Crystal	Space group	Case	Theory	Remark	Result
tetragonal PdCuAl₂	P4/mmm	cobalt replacing copper, 1 in 8	r2SCAN+rVV10	doubtful	substitution energy -0.29 eV
tetragonal CaLaCo₄P₄	P4/mmm	-	vdW-DF-C09	doubtful: it includes the strain energy of another functional's geometry	energy of formation -0.98 eV/atom
In5AlAs3Sb3	Pm	Zn substituting for In (site 4 of 5), 1 in 10	PET-MAD-S 1.6 (machine-learned potential)	-	substitution energy 0.38 eV
orthorhombic Zr₂AuC(001) surface	Cmcm	9.3 Å film	MVS	-	work function 3.70 eV